[PET-OMAD-S (machine-learned potential)] intermetallic VIr3 (#221), In_V defect, 1-in-8 replacement: ΔE_sub = 1.79 eV
[DFT-PBEsol] CdPb5Se3Te3 (#1), Sb_Te defect (next to 1 Cd and 5 Pb), 1-in-6 replacement: ΔE_sub = 1.29 eV
[MACE-MPA-0 (machine-learned potential)] Ag6SiSO8 (I41/amd), Hg substituting for Ag (5-fold site), 1 in 12: ΔE_sub = 0.09 eV
[hybrid DFT (HSE06)] calcium indium aluminum fluoride (CaInAlF6) (#149), Cu_Ca defect, 1-in-6 replacement: ΔE_sub = 6.59 eV
[DFT (r2SCAN)] Pb7Se5Te2 (#12), Ga_Pb defect (site 1 of 4), 1-in-21 replacement (remark: doubtful: this method may have relaxed the cell to another structure than the given one): ΔE_sub = 1.31 eV
[PET-OMAD-S (machine-learned potential)] intermetallic Mg4NiZn (#69), Sn_Zn defect, 1-in-4 replacement: ΔE_sub = -0.27 eV
[DFT (r2SCAN)] FeH2O5P (#15), Ni_Fe defect, 1-in-4 replacement (remark: not the ground state; doubtful: the cell isn't fully relaxed): ΔE_sub = 1.78 eV
[DFT-PBEsol] chalcopyrite As2CdSi, Tl_Cd defect, 1-in-8 replacement: ΔE_sub = 1.09 eV
[r2SCAN+rVV10+SOC] potassium lanthanum tantalum oxide (KLaTa2O6) (#225), Sr_K defect, 1-in-4 replacement: ΔE_sub = -0.45 eV
[MACE-MPA-0 (machine-learned potential)] intermetallic CaMgCu (#157), Pt_Cu defect (next to 3 Ca and 6 Mg), 1-in-18 replacement: ΔE_sub = -2.08 eV
[DFT-PBEsol] Cd2OS (Pnma), Hg substituting for Cd (4-fold site), 1 in 16: ΔE_sub = 1.21 eV
[DFT (LDA)] gallium aluminum phosphide (Ga5AlP6) (#25), N_P defect (site 1 of 4), 1-in-12 replacement (remark: doubtful: it includes the strain energy of another functional's geometry): ΔE_sub = -0.33 eV